Computed values

Formula & Symmetry & System & Functional & Remark & Result \\
\hline
hexagonal NiScLaP$_2$(10$\bar{1}$0) surface & #186 & 10.4 Å thin film & GGA-PBEsol & - & surface energy 1.9 J/m² \\
hexagonal NiCsI$_3$(10$\bar{1}$0) surface & #194 & 13.7 Å thin film & GGA-PBEsol & not the ground state & ionization energy 4.2 eV \\
Rh2Pt & I4/mmm & (100) surface, 9.5 Å film & HSE12 & doubtful: it includes the strain energy of another functional's geometry & surface energy 2.5 J/m² \\
trigonal Ru$_2$CaBa$_3$O$_9$ & #164 & - & HSEsol & - & density of states within about 0.4 eV of the Fermi level 0.378 states/eV per atom \\